According to DFT (r2SCAN), La6Ni4RuAl3Sn [P-6m2] has a nearest neighbours (Ni–Al) of 2.53 Å, a nearest neighbours (Ni–Ru) of 2.62 Å, a nearest neighbours (La–Ni) of 2.88 Å, a nearest neighbours (La–Ru) of 2.99 Å and a nearest neighbours (La–Sn) of 3.41 Å.
At the r2SCAN+rVV10 level, α-BiI [C2/m] shows a mean Bader charge (Bi) of 0.44 e and a mean Bader charge (I) of -0.44 e.
At the r2SCAN+rVV10 level, trigonal Cs₃Ag₂PbBr₉ [P-3m1, #164] shows a colour CIELAB (L*) of 30, a colour CIELAB (a*) of -8, a colour CIELAB (b*) of 4 and a colour CIELAB (C*) of 8.
At the DFT (r2SCAN) level, cubic Ni₄AgIn [F-43m, #216] shows an absorption of a small sphere in water (400 to 700 nm) of 23 μm²/μm³ and an absorption of a small sphere in water (700 to 1350 nm) of 4.5 μm²/μm³.
At the DFT (r2SCAN) level, PuOs2Si2 [I4/mmm] shows an absorption of a small sphere in water (400 to 700 nm) of 15 μm²/μm³ and an absorption of a small sphere in water (700 to 1350 nm) of 5.7 μm²/μm³.
At the DFT (r2SCAN) level, orthorhombic ScZrPt₄Si₂ [Amm2, #38] shows an interband ε2 (0.5 eV) of 20, an interband ε2 (0.75 eV) of 16, an interband ε2 (1 eV) of 12, an interband ε2 (1.25 eV) of 15, an interband ε2 (1.5 eV) of 17 and an interband ε2 (2 eV) of 22.
According to r2SCAN+U, monoclinic MgMnAs₂O₇ [P2₁/c, #14] has a largest spin moment within a sphere of 4.21 μB, a mean spin splitting in the top 1 eV of filled states of 0.003 eV and a mean spin splitting in the bottom 1 eV of empty states of 0.003 eV.
At the DFT (r2SCAN) level, orthorhombic RhPtZn₆ [Pmm2, #25] shows a resistivity times mean free path along worst axis of 21.7 ×10⁻¹⁶ Ω m².
At the r2SCAN+rVV10 level, Sr4As2Se [Fd-3m] shows a bulk modulus of 33 GPa.
According to r2SCAN+U+rVV10 shifted to the HSE06 gap, trigonal MgMn(OH)₂Cl₂ [P3m1, #156] has a refractive index at 589 nm (across c) of 1.77 and a refractive index at 589 nm (along c) of 1.78.
At the DFT (r2SCAN) level, tetragonal CrFeRh₄Ga₂ [P4/mmm, #123] shows a plasma frequency of 1.81 eV, a rms Fermi velocity of 2.95 ×10⁵ m/s, a resistivity times mean free path of 49.2 ×10⁻¹⁶ Ω m², a lowest plasma frequency of 1.71 eV, a highest plasma frequency of 1.86 eV and a resistivity times mean free path along best axis of 47.5 ×10⁻¹⁶ Ω m².
At the DFT (r2SCAN) level, tetragonal Y₅Ga₂Ge [I4/mcm, #140] shows a width of hyperbolic range of 0.00 eV and a mean interband ε2 from 800 to 2500 nm of 32.